{"compound": "the gas-phase dissociation B(tBu)Cl2 → B(tBu)Cl + Cl", "method": "CCSD(T)//ωB97X-D3(BJ)", "remark": "not checked against measurements", "bond dissociation energy at 0 K [eV]": 5.19}